crystal  space group  system  method  lattice parameter a [Å]  cell length b [Å]  unit-cell edge length c [Å]  mean distance between the dopant and its 4 nearest neighbours [Å]  ΔV_atom/V_atom [%]
La2Se3  #11  Te_Se center (4-fold site), 1-in-24 replacement  HSE06  8.417  4.275  8.529  3.169  0.762
In2Ga3PAs4  #8  Sn_In center (next to 3 As and 1 P), 1-in-6 replacement  r2SCAN  13.70  4.101  10.07  2.639  1.198